ordered Mo0.5W0.5SiC2 (P3m1), 1 + 1 superlattice by MACE-MPA-0 (machine-learned potential) -> average volume per atom 11.6 Å³/atom
Nb2HfCN2 (I4/mmm) by PBE -> unit cell dimension a 3.182 Å, c-axis lattice parameter 13.40 Å, crystal density 9.896 g/cm3, mean nearest-neighbour (NN) spacing 2.221 Å, average nearest-neighbor distance around Nb (CN = 6) 2.243 Å
RhNiCu (Imm2) by PBEsol -> net spin moment 0.43 Bohr magnetons per atom
ordered Y2Al0.5Ga0.5N3 (P-3m1), 2 + 2 superlattice by PET-OMAD-S (machine-learned potential) -> ΔHf -1.38 eV atom⁻¹
GeC, sheet, two layers, turned 180°, C over Ge by SCAN -> ionisation energy 5.08 eV
Li2AgAuPd2O4 (Pmm2), 1 + 1 superlattice by LDA -> conduction-band effective mass 0.71 m_0
Ti4Ta2AlCrC4 (P-6m2), 1 + 1 superlattice by PBE -> net spin moment 0.21 Bohr magnetons per atom
ordered GaAs0.25P0.25Sb0.5 (P-4m2), 1 + 1 superlattice by PBE -> average volume per atom 26.0 Å³/atom
LaAg2 (P6/mmm) by AM05 -> electronic DOS in a window of about ±0.4 eV centered on the Fermi energy 0.785 states/eV per atom
Al2AsPS4Se4 (P-4), 2 + 2 superlattice by PBE+D3(BJ) -> ΔHf -0.43 eV atom⁻¹
ordered In0.5Ga0.5Sb0.75P0.25 (Cmm2), 1 + 1 superlattice by PET-OMAD-S (machine-learned potential) -> ΔHf -0.10 eV atom⁻¹
Sc2InN3 (P3m1) by PBEsol -> conduction-band effective mass 0.27 m_0
AlFe2 (Fd-3m) by PBEsol -> ΔHf -0.13 eV atom⁻¹
WC-type NbN (P-6m2) by PBEsol -> electronic DOS in a window of about ±0.4 eV centered on the Fermi energy 0.134 states/eV per atom
InGaAsBi (Pmm2) by PBEsol -> electronic DOS in a window of about ±0.4 eV centered on the Fermi energy 0.114 states/eV per atom
NiIr (Pmmm), 3 + 3 superlattice by PBEsol -> electronic DOS in a window of about ±0.4 eV centered on the Fermi energy 1.438 states/eV per atom, spin polarisation of the electronic states near the Fermi level -17.16 %, largest single-site spin moment (m_max) 0.392 μ_B